Formula & Space group & Case & Functional & Remark & Result \\
\hline
AlInCu2S4 & I-42m & -4.5% uniaxial strain along [001] & DFT-r2SCAN & - & lowest optical phonon at the zone centre (negative if imaginary) 70.63 cm⁻¹ \\
Y7InO12 & Pm & - & DFT-r2SCAN & - & lowest optical phonon at the zone centre (negative if imaginary) -69.02 cm⁻¹; mean electronic relative permittivity 4.489; long-wavelength refractive index (mean over directions) 2.119 \\
Ga7As4Sb3 & R3m & at 4 GPa & DFT-PBEsol & - & lowest optical phonon at the zone centre (negative if imaginary) 28.12 cm⁻¹ \\
NbLi3Se2Te2 & Cmm2 & - & DFT-HSE06 & - & lowest optical phonon at the zone centre (negative if imaginary) 41.08 cm⁻¹ \\
ReCs3O4 & I-42m & - & DFT-PBEsol & - & lowest optical phonon at the zone centre (negative if imaginary) 46.74 cm⁻¹; mean electronic relative permittivity 3.593; long-wavelength refractive index (mean over directions) 1.895 \\
Al6GaBN8 & F-43m & at 6 GPa & DFT-PBEsol & - & lowest optical phonon at the zone centre (negative if imaginary) 180.2 cm⁻¹; mean lattice thermal conductivity at 300 K 58.63 W/(m K); mean lattice thermal conductivity at 300 K with a single isotope of each element 60.62 W/(m K) \\
Sn2Hg3Cs2S8 & P-1 & - & DFT-r2SCAN & - & lowest optical phonon at the zone centre (negative if imaginary) 26.05 cm⁻¹ \\
NbBrCl & P3m1 & - & DFT (LDA) & doubtful: the cells may be in different spin or electronic states, so their differences needn't come from the stated change & lowest optical phonon at the zone centre (negative if imaginary) 164.3 cm⁻¹ \\